formula, case, method, remark, result
bare (110) face of copper, "reaction MoO2Cl2 → MoO2Cl* + Cl* at a full inhibitor layer of (dimethylamino)trimethylsilane (bound by SiMe3(NMe2) → SiC5H14N* + ½ H2; 1.9 per nm²), lateral cell area: 1.08 nm²", optB88-vdW//r²SCAN+rVV10, not checked against measurements; the top may be a constrained point on the way into the layer, ETS relative to the separated reactants 0.05 eV
amorphous SiO2 surface with an OH density of 4.1 nm⁻², "reaction Ru(tmm)(CO)3 → Ru(tmm)(CO)2* + CO (Ru(tmm)(CO)3 = tricarbonyl(trimethylenemethane)ruthenium) at a full inhibitor layer of (dimethylamino)dimethyl(octyl)silane (bound by SiMe2(nOct)(NMe2) + H* → SiC10H23* + C2H7N; 2.8 per nm²), less one molecule per cell,, lateral cell area: 1.45 nm²", optB88-vdW//r²SCAN+rVV10, not checked against measurements; an unconfirmed saddle; one patch of a glass that a learned potential made; the reference layer relaxed to a lower form; the slab has a lower form, "ETS relative to the separated reactants 0.89 eV; activation barrier from the adsorbed state 1.84 eV; ΔETS = ETS(with inhibitor) − ETS(without inhibitor), best site on each surface 0.19 eV"
bare W(110), "reaction MoCl5 → MoCl4* + Cl* at a full inhibitor layer of 1-octanethiol (bound by OctSH → C8H17S* + ½ H2; 6.1 per nm²), 1.48 nm² cell", rev-vdW-DF2//r²SCAN+rVV10, not checked against measurements; the top may be a constrained point on the way into the layer, "ETS relative to the separated reactants 4.55 eV; ΔETS = ETS(with inhibitor) − ETS(without inhibitor), best site on each surface 10.69 eV"
amorphous HfO2 surface with an OH density of 6.7 nm⁻², "reaction O-H* + HfCl4 → O-HfCl3* + HCl at a full inhibitor layer of butanoic acid (bound by nPrCOOH + OH* → C4H7O2* + H2O; 5.0 per nm²), lateral cell area: 1.19 nm²", optB88-vdW//r²SCAN+rVV10, "not checked against measurements; a lower path may exist; from a constrained structure, not a true saddle; one patch of a glass that a learned potential made", "ETS relative to the separated reactants 2.78 eV; activation barrier from the adsorbed state 3.41 eV; ΔETS = ETS(with inhibitor) − ETS(without inhibitor), best site on each surface 4.27 eV"
clean TiN(100) surface, "reaction Ru(chd)(CO)3 → Ru(chd)(CO)2* + CO* (Ru(chd)(CO)3 = tricarbonyl(1,3-cyclohexadiene)ruthenium) at a full inhibitor layer of 3-hexyne (bound by hexyne → C6H9* + ½ H2; 2.8 per nm²), lateral cell area: 1.78 nm²", r²SCAN+rVV10, "not checked against measurements; from a constrained structure, not a true saddle", "ETS relative to the separated reactants 0.64 eV; activation barrier from the adsorbed state 1.22 eV; ΔETS = ETS(with inhibitor) − ETS(without inhibitor), best site on each surface 1.57 eV"
"wz-CoO(0001) with 5.7 bridging OH nm⁻², as a model of the native oxide on cobalt", "reaction O-H* + MoO2Cl2 → O-MoO2Cl* + HCl at a full inhibitor layer of acetylacetone (enol) (bound by Hacac + OH* → C5H7O2* + H2O; 2.8 per nm²), less one molecule per cell,, lateral cell area: 1.40 nm²", HSE06-D3(BJ)//r²SCAN+rVV10, "not checked against measurements; from a constrained structure, not a true saddle; other bonds change too; the true top may be higher", "ETS relative to the separated reactants -2.21 eV; ΔETS = ETS(with inhibitor) − ETS(without inhibitor), best site on each surface -0.68 eV"
amorphous Si3N4 with surface densities of 4.3 NH2 and 4.3 NH per nm², "reaction N-H* + Hf(NMe2)4 → N-Hf(NMe2)3* + HNMe2 (Hf(NMe2)4 = tetrakis(dimethylamido)hafnium) at a full inhibitor layer of 1,2-ethanedithiol (bound by ethanedithiol + NH2* → C2H5S2* + NH3; 3.4 per nm²), less one molecule per cell,, lateral cell area: 1.16 nm²", optB88-vdW//r²SCAN+rVV10, not checked against measurements; its edge-sharing tetrahedra may be unusually reactive; one patch of a glass that a learned potential made; the reference layer relaxed to a lower form; the slab has a lower form, "ETS relative to the separated reactants 0.93 eV; activation barrier from the adsorbed state 2.10 eV; ΔETS = ETS(with inhibitor) − ETS(without inhibitor), best site on each surface 1.87 eV; reaction energy from the separated reactants to the adsorbed products -0.37 eV; reaction energy including product desorption, relative to the separated reactants 0.02 eV"
"Mo native oxide, modeled as a-MoO3 with 4.1 OH/nm²", "reaction [C5H5N]* + Ru(tmm)(CO)3 → [C5H5N]Ru(tmm)(CO)2* + CO (Ru(tmm)(CO)3 = tricarbonyl(trimethylenemethane)ruthenium) at a full inhibitor layer of pyridine (bound by pyridine → C5H4N* + H*; 2.0 per nm²), less one molecule per cell,, lateral cell area: 1.46 nm²", optB88-vdW//r²SCAN+rVV10, "not checked against measurements; a structure isn't fully relaxed; from a constrained structure, not a true saddle; one patch of a glass that a learned potential made", ETS relative to the separated reactants 1.53 eV; activation barrier from the adsorbed state 2.45 eV
amorphous RuO2 film on Ru(0001) bearing 3.8 OH/nm² (model of the native oxide on Ru), "reaction Hf(NMe2)4 → C8H23HfN4* + H* (by C-H scission; Hf(NMe2)4 = tetrakis(dimethylamido)hafnium) at a full inhibitor layer of butanethiol (bound by BuSH + OH* → C4H9S* + H2O; 3.8 per nm²), lateral cell area: 1.57 nm²", optB88-vdW//r²SCAN+rVV10, not checked against measurements; an unconfirmed saddle; its electronic state is in doubt; one patch of a glass that a learned potential made, "ETS relative to the separated reactants 0.24 eV; activation barrier from the adsorbed state 1.39 eV; ΔETS = ETS(with inhibitor) − ETS(without inhibitor), best site on each surface 2.16 eV"
bare (111) face of platinum, "reaction Ru(EtCp)(dmpd) → C14H19Ru* + H* (by C-H scission; Ru(EtCp)(dmpd) = (2,4-dimethylpentadienyl)(ethylcyclopentadienyl)ruthenium), lateral cell area: 1.07 nm²", rev-vdW-DF2//r²SCAN+rVV10, r2SCAN+rVV10 missed its lab check on barriers; a higher saddle may lie on the way; crowded by its periodic images; its electronic state is in doubt, ETS relative to the separated reactants -1.68 eV
bare Ru(0001), "reaction Ru(tmm)(CO)3 → Ru(tmm)(CO)2* + CO* (Ru(tmm)(CO)3 = tricarbonyl(trimethylenemethane)ruthenium) at a full inhibitor layer of butyltrihydroxysilane (bound by Si(nBu)(OH)3 → SiC4H11O3* + ½ H2; 5.1 per nm²), 1.57 nm² cell", r²SCAN+rVV10, "not checked against measurements; a structure isn't fully relaxed; from a constrained structure, not a true saddle; the inhibitors move aside, over an unknown barrier", "ETS relative to the separated reactants 5.24 eV; activation barrier from the adsorbed state 5.65 eV; ΔETS = ETS(with inhibitor) − ETS(without inhibitor), best site on each surface 9.17 eV"
"clean c-TaN(100), distorted", "reaction Mo(PhEt)2 → C16H19Mo* + H* (by C-H scission, with the H going to the surface's N; Mo(PhEt)2 = bis(ethylbenzene)molybdenum), lateral cell area: 1.54 nm²", r²SCAN+rVV10, this method missed its lab check on barriers; a higher saddle may lie on the way; a structure isn't fully relaxed; the ideal slab's distortion is peculiar to this cell, ETS relative to the separated reactants -0.92 eV
amorphous Al2O3 surface with an OH density of 7.2 nm⁻², "reaction O-H* + ZnEt2 → O-ZnEt* + C2H6 (ZnEt2 = diethylzinc) at a full inhibitor layer of (dimethylamino)trimethylsilane (bound by SiMe3(NMe2) + H* → SiC3H9* + C2H7N; 2.7 per nm²), lateral cell area: 1.11 nm²", rev-vdW-DF2//r²SCAN+rVV10, not checked against measurements; one patch of a glass that a learned potential made; the slab has a lower form, "ETS relative to the separated reactants 0.18 eV; activation barrier from the adsorbed state 0.80 eV; ΔETS = ETS(with inhibitor) − ETS(without inhibitor), best site on each surface 0.60 eV; reaction energy from the separated reactants to the adsorbed products -1.37 eV; reaction energy including product desorption, relative to the separated reactants -1.16 eV"
bare (110) face of molybdenum, "reaction MoO2Br2 → MoO2Br* + Br* at a full inhibitor layer of butanethiol (bound by BuSH → C4H9S* + ½ H2; 5.9 per nm²), lateral cell area: 1.54 nm²", r²SCAN+rVV10, "not checked against measurements; the inhibitors move aside, over an unknown barrier; the top may be a constrained point on the way into the layer", ETS relative to the separated reactants 0.97 eV